{"formula": "rutile MgF2", "case": "point defect S_{F}", "xc": "HSE06", "remark": "a lower state may be missing; a charge may not be stable; the carriers may be the host's own; a further charge may be stable; not checked against measurements", "max. stable charge state q [e]": 5}
{"formula": "interstitial oxygen in amorphous indium gallium zinc oxide (In:Ga:Zn = 1:3:6)", "case": "at a site where it rests at charge 0 as a peroxide ion, with O bonded to Zn at 1.92 Å, Zn at 1.95 Å, Zn at 2.24 Å, and O bonded to Zn at 1.98 Å, Zn at 2.10 Å, Fermi level at the conduction band minimum, against ½O2", "xc": "DD-PBE0", "remark": "a learned potential made the glass; not checked against measurements, and a related check on crystals missed; one site in one model; includes a lasting rearrangement of the glass", "formation energy in charge state -2 [eV]": -1.88}
{"formula": "(0001) face of bare cobalt", "case": "ordered monolayer of the carboxylic acid C13H26O2 (R-COOH → RCOO* + ½ H2, R = dodecyl), 3.81 molecules per nm², 1 per cell", "xc": "optB88-vdW on rev-vdW-DF2 geometries", "remark": "not checked against measurements; noisy by about 0.05 eV", "bare-surface work function Φ_0 [eV]": 5.23}
{"formula": "Ti5Si3", "sg": "P63/mcm", "case": "Zn on Si's site, rich limits set by the pure elements or spontaneous vacancies, ignoring other compounds", "xc": "RPBE on r2SCAN geometries", "remark": "not checked against measurements", "defect formation energy of dissolved Zn, Ti-rich chemical potentials, bulk Zn reference [eV]": -0.20, "defect formation energy of dissolved Zn, Si-rich chemical potentials, bulk Zn reference [eV]": 1.80}
{"formula": "CCH2CH2C/Ir(111)", "xc": "RPBE//rev-vdW-DF2", "remark": "the same calculation in rev-vdW-DF2 missed its lab check", "formation energy relative to CH4(g) and H2(g) [eV]": 4.03}
{"formula": "NiSi2", "case": "close-packed B-type step (triangular microfacet) on the (111) surface, fluorite structure, unreconstructed, terrace ending in a whole Si-Ni-Si layer, one layer high, from the vicinal (221) surface with terraces 11.0 Å wide, lowest-energy edge termination in PBEsol at midway chemical potentials, whose least coordinated atom is Ni with 6 neighbours, stoichiometric", "xc": "LDA on rescaled PBEsol geometries", "remark": "such dipoles came out smaller than the few measured ones", "step-edge dipole p_step per unit cell along the step (positive if the work function drops) [D]": -0.167}
{"formula": "amorphous SiO2 with 4.1 OH per nm²", "case": "MoCl5 adsorbed on a full inhibitor layer of butanoic acid (bound by nPrCOOH + OH* → C4H7O2* + H2O; 3.4 per nm²), less one molecule per cell,, 1.45 nm² cell", "xc": "optB88-vdW//r2SCAN+rVV10", "remark": "not checked against measurements; one patch of a glass that a learned potential made; the slab has a lower form", "energy of molecular adsorption, with negative values meaning bound [eV]": -1.33}
{"formula": "amorphous Ga2O3 (a-Ga2O3)", "case": "metal with the most spin at interstitial H (charge 0; with a neutral H atom or a hole on O)", "xc": "LAK on r2SCAN geometries", "remark": "not checked against measurements; a learned potential made the glass; the isotropic part lacks core polarization; such forms are almost never the stable ones; some sites aren't minima in HSE06; some sites ionize in HSE06", "isotropic ⁶⁹Ga hyperfine coupling (mean over 7 sites where that is Ga) [MHz]": -66.0, "isotropic ⁶⁹Ga hyperfine coupling (lowest of 7 sites where that is Ga) [MHz]": -216, "isotropic ⁶⁹Ga hyperfine coupling (highest of 7 sites where that is Ga) [MHz]": 122, "scatter (1σ) of the isotropic ⁶⁹Ga hyperfine coupling (over 7 sites where that is Ga) [MHz]": 122}
{"formula": "gaseous RuH(CH3)CpCl(CO)", "xc": "ωB97X-D3(BJ)", "remark": "a species has a lower, rearranged form", "magnitude of the dipole moment [D]": 5.90}
{"formula": "H + Cs system (two neutral atoms in free space)", "case": "lowest electronic state found, relative to the separate atoms", "xc": "scalar-relativistic CCSD(T)", "remark": "not checked against measurements", "interaction energy ΔE_int at 0.25 Å [eV]": 736.6, "interaction energy ΔE_int at 0.35 Å [eV]": 348.9, "interaction energy ΔE_int at 0.4 Å [eV]": 254.0, "interaction energy ΔE_int at 0.45 Å [eV]": 190.5, "interaction energy ΔE_int at 0.5 Å [eV]": 146.7, "interaction energy ΔE_int at 0.6 Å [eV]": 91.15}
{"formula": "amorphous In-Ga-Zn oxide (In:Ga:Zn = 1:1:2)", "case": "O atom (bonded to 1 In and 2 Zn; 3.10 Å from the defect) at an O vacancy holding two H (charge 0; as two H on metals; the missing O was bonded to 2 In and 2 Zn; nearest metals Zn at 1.8 Å, In at 2.2 Å, In at 2.4 Å, Zn at 3.0 Å and Ga at 3.4 Å)", "xc": "LAK on r2SCAN geometries", "remark": "such values missed their lab check; a learned potential made the glass", "¹⁷O quadrupole coupling constant (C_Q) [MHz]": 4.24}
{"formula": "splitting of a free TiCl(OH)2 molecule into neutral Ti(OH)2 and Cl fragments", "xc": "ωB97M-V//ωB97X-D3(BJ)", "remark": "not checked against measurements", "BDE at 0 K [eV]": 4.84}
{"formula": "reactant complex of the gas-phase ligand exchange Pt(acac)2 + AlH(CH3)2 → PtH(acac) + Al(acac)(CH3)2", "case": "singlet; acac: acetylacetonate", "xc": "ωB97X-D3(BJ)", "ΔS(298 K, 1 bar) relative to separated reactants [J/(mol K)]": -174.9, "sum of Hirshfeld charges on the atoms of the first reactant [e]": 0.36}
{"formula": "dimerized Si(100)-(2×1) surface saturated with one Cl atom per dimer atom", "case": "butanethiol adsorbed, 1.18 nm² cell", "xc": "transition-state theory on optB88-vdW//r2SCAN+rVV10", "remark": "not checked against measurements", "log10 k_des (k_des in s⁻¹) for desorption of the intact molecule at 150 °C": 12.2, "log10 k_des (k_des in s⁻¹) for desorption of the intact molecule at 250 °C": 13.0}
{"formula": "pristine RuAl(110)", "case": "surface Al atom (bonded to 6 Ru and 3 Al, and to C and Co of the adsorbate; 0.1 Å below the adsorbate-free surface's top heavy atom) beside intact adsorbed dicobalt hexacarbonyl tert-butylacetylene, coverage 1.00 per nm²", "xc": "r2SCAN ΔSCF on r2SCAN+rVV10 geometries", "remark": "its lab check passed, but had no case like this; its calibration, in a metal, may not carry over; at best metastable, as a reacted form is lower", "BE(Al 2p3/2) relative to the Fermi edge with single-line experimental calibration [eV]": 72.01}
{"formula": "(001) silicon with Al2O3 over an interlayer of SiO2", "case": "O atom (bonded to 1 Si at 1.57 Å and 1 Al at 1.71 Å with an angle of 153°; 0.4 Å into the amorphous Al2O3 from the SiO2/Al2O3 interface nearest the channel's upper face) in a stack", "xc": "HSE06 ΔSCF", "remark": "atoms' shifts narrowly missed their lab check; one small model of the interface; includes this model's interface dipole", "O 1s core-level shift relative to the mean binding energy inside the amorphous SiO2 on the channel's top face [eV]": -0.45}
{"formula": "Mg + Zr system (two neutral atoms in free space)", "case": "lowest electronic state found, spin-unrestricted", "xc": "scalar-relativistic r2SCAN", "net unpaired electron count at an internuclear distance of 1.1 Å": 4, "net unpaired electron count at an internuclear distance of 1.2 Å": 4, "net unpaired electron count at an internuclear distance of 1.6 Å": 0.00, "net unpaired electron count at an internuclear distance of 2.2 Å": 4, "net unpaired electron count at an internuclear distance of 2.4 Å": 4, "net unpaired electron count at an internuclear distance of 2.6 Å": 4}
{"formula": "prereactive complex in the gas-phase abstraction reaction of HfCl4 with SiH3 forming HfCl3 and SiH3Cl", "case": "doublet", "xc": "PW6B95-D3(BJ)//ωB97X-D3(BJ)", "remark": "not checked against measurements; strong spin-orbit coupling is left out", "relative enthalpy ΔH at 298 K (isolated reactants taken as zero) [kJ mol⁻¹]": -28.9}
{"formula": "dangling O bond (O bonded to only one Hf) near the amorphous HfO2/single-layer WS2 interface", "case": "1.4 Å into the amorphous HfO2 from interface 1, total charge 0, reaction: O-H + H′2 → O-H′ + HH′", "xc": "HISS + transition-state theory with a kT/h prefactor", "remark": "one path at one site in one model; not checked against measurements", "log10 k_f (k_f in s⁻¹, ZPE-corrected) at 125 °C": -10.5, "log10 k_f (k_f in s⁻¹, ZPE-corrected) at 400 °C": -0.7, "log10 k_r (s⁻¹, ZPE-corrected, T = 125 °C)": -9.7, "log10 k_r (s⁻¹, ZPE-corrected, T = 400 °C)": -0.2}
{"formula": "gaseous WHCl4⁺", "case": "singlet, cation of: tetrachlorohydridotungsten", "xc": "ωB97X-D3(BJ)", "ZPE correction [eV]": 0.402, "lowest harmonic vibrational frequency [1/cm]": 112, "highest harmonic vibrational frequency [1/cm]": 2192}
{"formula": "unsupported (10-10) nanosheet of 6 cation layers taken from the wurtzite polymorph of AlN (P6_3mc)", "case": "2×1 cell, with 1 H2O taken up on each face per 31 Å² cell", "xc": "r2SCAN on r2SCAN+rVV10 geometries", "remark": "not checked against measurements", "ΔE vs. bulk WZ (P63mc) + free H2O at 0 K [meV per cation]": 70.9}
{"formula": "InGaZnO4 in a low-density amorphous state at 5.53 g/cm³", "case": "In atom (neighbours O at 2.10, 2.10, 2.13, 2.18 and 2.21 Å; nearest metal Ga at 2.91 Å; 4.75 Å from the defect) at an O vacancy (charge +1; the missing O was bonded to 2 In and 1 Ga; nearest metals In at 2.0 Å, Ga at 2.0 Å, In at 2.7 Å, Ga at 2.9 Å and Zn at 3.3 Å)", "xc": "LAK on r2SCAN geometries", "remark": "not checked against measurements; a learned potential made the glass; the isotropic part lacks core polarization; this form is never the stable one in HSE06", "A_iso(¹¹⁵In) [MHz]": 75.9, "smallest-magnitude principal value of the ¹¹⁵In hyperfine tensor [MHz]": 72.5, "intermediate-magnitude principal value of the ¹¹⁵In hyperfine tensor [MHz]": 72.7, "largest-magnitude principal value of the ¹¹⁵In hyperfine tensor [MHz]": 82.5}
{"formula": "α-Ge", "case": "point defect P_{Ge}, charge +1, no free-carrier scattering, 1e20 defects/cm³, 300 K, relaxation-time approximation", "xc": "HSE06 (partly with r2SCAN force constants) + T-matrix and Boltzmann transport", "remark": "the same calculation in r2SCAN missed its lab check on dopants that give free carriers", "50% accumulation frequency of the lattice thermal conductivity [THz]": 1.3, "phonon mean free path Λ corresponding to a normalized cumulative thermal conductivity of 50% [nm]": 540}
{"formula": "amorphous In-Ga-Zn-O (In:Ga:Zn = 3:1:2)", "case": "O atom (bonded to 1 In, 1 Ga and 2 Zn; 3.91 Å from the defect) at an O vacancy (charge +2; the missing O was bonded to 2 In and 1 Zn; nearest metals Zn at 2.0 Å, In at 2.3 Å, In at 2.6 Å, Ga at 3.2 Å and Zn at 3.3 Å)", "xc": "r²SCAN", "remark": "not checked against measurements; a learned potential made the glass; without the cell's charged background, about 0.2 eV higher per unit of positive charge; with the core hole its sign may differ", "initial-state O 1s core-level shift (CLS) from the mean O binding energy in the defect-free film [eV]": 0.68, "initial-state oxygen 1s core-electron binding energy minus that of the same atom without the defect [eV]": 0.36}
{"formula": "t-ZrO2", "case": "point defect Fe_{i}, with the pure elements as reservoirs", "xc": "HSE06", "remark": "a lower state may be missing; a hybrid suits this metal reservoir poorly; not checked against measurements", "defect formation energy at mid-gap [eV]": 1.33, "preferred defect charge q with the electron chemical potential at mid-gap [e]": 2, "formation energy E_f of the defect with charge +5 for a Fermi level at the top of the valence band [eV]": -10.49, "formation energy E_f of the defect with charge +3 for a Fermi level at the top of the valence band [eV]": -6.82, "formation energy E_f of the defect with charge +2 for a Fermi level at the top of the valence band [eV]": -4.40, "formation energy E_f of the defect with charge +1 for a Fermi level at the top of the valence band [eV]": -1.00}
{"formula": "one magnesium atom on an unsupported 1H-TaS2 monolayer with a pair of sulfur vacancies stacked directly above one another in the two faces", "xc": "RPBE on rev-vdW-DF2 geometries", "remark": "not checked against measurements", "barrier to cross the sheet from its landing position [eV]": 2.13}
{"formula": "gas-phase dissociative ionization e⁻ + TiEtCl → TiEt⁺ (rearranged) + Cl + 2 e⁻", "xc": "ωB97M-V//ωB97X-D3(BJ)", "remark": "not checked against measurements", "0 K thermochemical limit for the reaction [eV]": 10.92}
{"formula": "the reaction O2* → 2 O* on Ru/Si-terminated CsCl-type RuSi(110) precovered with 13.4 O per nm²", "case": "0.97 nm² cell", "xc": "harmonic transition-state theory on rev-vdW-DF2", "remark": "this method missed its lab check on clean surfaces' barriers; the surface itself rearranges; the layer rearranges into a higher form than its reference, and a lower one may exist; an adsorbed state may be short-lived; it may split as it lands; the layer has a lower arrangement that the search missed; may include a further rebuilding of the surface; the path may rise further; only an estimate, as no saddle converged", "200 °C forward rate constant, log10(k/s⁻¹)": 11.3, "300 °C forward rate constant, log10(k/s⁻¹)": 11.6, "400 °C forward rate constant, log10(k/s⁻¹)": 11.8}
{"formula": "NH adsorbed on OH-terminated amorphous Al2O3 (7.2 OH nm⁻²)", "case": "coverage 0.90 per nm², intact", "xc": "r2SCAN+rVV10", "remark": "one small patch, and a learned potential made the glass; the surface is metastable, as it has a lower form; at best metastable, as a reacted form is lower in r2SCAN+rVV10; a bond of the surface opens", "net atoms-in-molecules (Bader) charge on the adsorbate [e]": -0.63, "VL shift upon adsorption [eV]": 0.17, "modulus of the adsorbate's Hirshfeld-projected spin magnetic moment [Bohr magnetons]": 0.00}
{"formula": "C54-TiSi2", "case": "diffusion of titanium-site vanadium via titanium vacancies, path: the lowest for long-range travel along one line", "xc": "r²SCAN", "remark": "a rival form or path lies close; not checked against measurements", "lowest eigenvalue of the saddle-point elastic dipole tensor relative to the orientation-averaged ground state (positive for lattice expansion) [eV]": 4.0, "intermediate principal value of the saddle-point elastic dipole tensor relative to the orientation-averaged ground state (positive = expansive) [eV]": 10.6, "largest principal value of the saddle-point elastic dipole tensor relative to the orientationally averaged ground-state dipole tensor (positive for lattice expansion) [eV]": 18.5}
{"formula": "disordered RuO2/Ru(0001) with 3.8 OH nm⁻², a stand-in for ruthenium's native oxide", "case": "reaction SiMe2(NMe2)2 → SiMe2(NMe2)* + NMe2* (SiMe2(NMe2)2 = bis(dimethylamino)dimethylsilane), 1.57 nm² cell, gas at 10 Pa", "xc": "transition-state theory on rev-vdW-DF2//r2SCAN+rVV10", "remark": "this method missed its lab check on sticking probabilities; includes a change of the surface's moments; includes a rearrangement of the surface; its electronic state is in doubt; one patch of a glass that a learned potential made; with estimated vibrations", "log10 of the first-order rate constant for reaction of the adsorbed species, in s⁻¹, at 250 °C": 2.1}
{"formula": "gaseous NO", "case": "name: nitric oxide", "xc": "ωB97X-D3(BJ)", "N–O interatomic distance [Å]": 1.143}